Computed values

With r²SCAN ΔSCF on r²SCAN+rVV10 geometries, we obtain for a C atom (in C4H10AlO4; bonded to 3 H and Al) of the adsorbed product of the step O-AlMe(OiPr)* + O3 → O-AlMe(OCMe2-OOOH)* (earlier: AlMe2(OiPr) monomer binds at O-H and loses Me as CH4) on SiO2(101) (α-cristobalite, single SiOH: 4.9 nm⁻²) (coverage 0.61 per nm²) (remark: not checked against measurements; the product may have lower forms) a C 1s binding energy shift relative to C bonded to 3 H and Al in gas-phase AlMe2(OiPr) of -0.61 eV, an initial-state part of the C 1s shift (relative to C bonded to 3 H and Al in gaseous AlMe2(OiPr)) of -0.05 eV and a final-state (screening) part of the C 1s shift (relative to C bonded to 3 H and Al in gaseous AlMe2(OiPr)) of -0.56 eV.